DFT results

r2SCAN run on tetragonal magnesium gold gallium selenide Mg2AuGaSe4 (I-42m) finished: lattice constant a = 5.959 Å, lattice constant c = 11.39 Å
HSE06 run on tetragonal Al2B3N5 (I-4m2), Ga_B (site 2 of 2), 16.7% Ga finished: lattice constant a = 2.809 Å, lattice constant c = 20.32 Å, mean distance from the doped site to its 4 nearest neighbours = 1.870 Å, change in volume per atom = 7.078 %
r2SCAN run on monoclinic scandium indium aluminum nitride Sc2In3AlN6 (P2/m), P_N (next to 2 Al, 3 In and 1 Sc), 1 in 12 finished: lattice constant a = 5.799 Å, lattice constant b = 3.218 Å, lattice constant c = 8.011 Å, mean distance from the doped site to its 6 nearest neighbours = 2.461 Å, change in volume per atom = 7.495 %
HSE06 run on Cs2ZrSe3 (Cmcm), Hf substituting for Zr, 1 in 4 finished: lattice constant a = 13.37 Å, lattice constant b = 9.563 Å, lattice constant c = 7.170 Å, mean distance from the doped site to its 5 nearest neighbours = 2.609 Å, change in volume per atom = -0.139 %